ordered Ga0.5Al0.5P (P-4m2), P on the Al site; r2SCAN with HSE06 band edges; emission width at 300 K (hole capture at charge +1) 0.31 eV
La2MoO6 (I41/acd), vacant O site, Wyckoff site 16e at 0.24, 0, 0.25, growth conditions giving the lowest defect formation energy; r2SCAN with HSE06 band edges (remark: further charges may be stable); formation energy with Fermi level at valence band top (charge +2) -4.17 eV; formation energy with Fermi level at valence band top (charge +1) -1.33 eV
Pd5ZnSe(001) (P4/mmm), a half-occupied layer of Se termination above 2 Pd; r2SCAN; surface energy 0.99 J/m2
Zn2SnSiP4 (I-4), (110) surface, ending in ZnSnP2 over P, from the bulk band edges; r2SCAN; ionization energy 5.42 eV
inverse perovskite Sc3InN, dilute limit of Zn doping; r2SCAN (remark: it replaces In; with a chemical potential of -1.95 eV for the replaced atom); heat of solution from its element -1.27 eV
CuWO4 (P-1), (110) surface, ending in O over WO; r2SCAN; moment within spheres of topmost atoms (Cu) 0.67 μB
wurtzite-derived Mg2SbN3, vanadium dopant on a Mg site; r2SCAN with HSE06 band edges (remark: further charges may be stable); zero phonon line (hole capture at charge +1) 1.51 eV; relaxation energy (hole capture at charge +1) 0.51 eV; mean phonon energy (hole capture at charge +1) 74 meV; lower bound on the Huang Rhys factor (hole capture at charge +1) 6.9; classical barrier to nonradiative capture (hole capture at charge +1) 0.49 eV; emission peak if radiative (hole capture at charge +1) 1.00 eV
ordered AgCd0.5Zn1.5GaS4 (P1), Nd dopant on a Cd site; HSE06 (remark: 4f levels left out); transition level above valence band (+1/0) 2.63 eV; transition level below conduction band (+1/0) 0.04 eV
Cd0.75Mg0.25Se (P63mc), randomly substituted solid solution; HSE06; calculated band gap with spin-orbit coupling 1.94 eV; calculated gap bowing 0.32 eV
C28H20Br2HgN8O2 (P-1), F dopant on an O site, Δμ from equilibrium with the host's decomposition products; r2SCAN+rVV10 with HSE06 band edges (remark: further charges may be stable); formation energy with Fermi level at valence band top (charge +1) 1.16 eV; formation energy with Fermi level at valence band top (charge 0) 2.01 eV; formation energy with Fermi level at valence band top (charge -1) 5.16 eV
LaPd4In2(001) (I4/mmm), a half-occupied layer of In termination above LaPd4; r2SCAN; surface energy 1.15 J/m2
TlSmSe2(10-14) (R-3m), Se termination above TlSm; r2SCAN+rVV10; outer atoms move out from slab middle (Se) -0.05 Å